We ran r2SCAN meta-GGA on a dilute P solute in Ta3B2 [P4/mbm] and found that its enthalpy of solution of P is -2.09 eV, its solution energy of P at the solubility limit is 0.70 eV and its relaxation volume of the P solute is 6.0 Å^3.
We ran r2SCAN meta-GGA on a dilute solid solution of phosphorus in TiTa2C3 [Immm] and found that its enthalpy of solution of P is 0.99 eV, its solution energy of P at the solubility limit is 2.44 eV and its relaxation volume of the P solute is 9.9 Å^3.
When a dilute solid solution of phosphorus in Co10GaB3 [Fm-3m] is calculated with r2SCAN meta-GGA, the enthalpy of solution of P is -0.93 eV, the solution energy of P at the solubility limit is 0.44 eV and the relaxation volume of the P solute is -3.9 Å^3.
We ran r2SCAN meta-GGA on a dilute solid solution of phosphorus in fluorite-type NiSi2 and found that its enthalpy of solution of P is 0.52 eV, its solution energy of P at the solubility limit is 0.83 eV, its relaxation volume of the P solute is 2.0 Å^3 and its P–vacancy binding energy is 0.23 eV.